Simulation summary

- Y_Mo+V_S defect complex in free-standing 2H-MoS2 single layer: DFT-HSE06 (remark: the spin is unsure; may be a broken-symmetry spin state; such sites, shapes and spins missed their lab check) M_tot (spin only, q = +1) 0.0 Bohr magnetons